First-principles data

We ran mBEEF on AlTi₂O (P6₃/mmc, No. 194) (remark: doubtful: it includes the strain energy of another functional's geometry) and found that its energy of formation is -1.57 eV per atom. We ran DFT-LDA on Cd2Ge2AsP3 (C2) and found that its energy of formation is -0.08 eV per atom. When Co3InAl2 (P4/mmm) is calculated with r2SCAN-L, the energy of formation is -0.31 eV per atom. We ran r2SCAN meta-GGA on zircon-type VLuO₄ and found that its energy of formation is -3.25 eV per atom. We ran r2SCAN-L on PbPd₅ (C2/m, No. 12) and found that its energy of formation is -0.20 eV per atom. We ran r2SCAN meta-GGA on SnPb₂CaTe₄ (P4/mmm, No. 123) and found that its energy of formation is -0.79 eV per atom. When BaSrLaCa3 (I4/mmm) is calculated with mBEEF (remark: doubtful: it includes the strain energy of another functional's geometry), the energy of formation is 0.09 eV per atom. We ran DFT-LDA on PdAuSn (F-43m) and found that its energy of formation is -0.13 eV per atom. When PtLi₂O₃ (C2/m, No. 12) is calculated with SevenNet-l3i5 (machine-learned potential), the energy of formation is -1.33 eV per atom. We ran HSE06 hybrid DFT on MoWHfTa (F-43m, No. 216) (remark: doubtful: it includes the strain energy of another functional's geometry) and found that its energy of formation is 0.04 eV per atom. We ran DFT (PBEsol) on CuAgPt (I4mm, No. 107) and found that its energy of formation is -0.03 eV per atom. We ran HSE06 hybrid DFT on Hf2CrN (P-3m1) and found that its energy of formation is -0.74 eV per atom.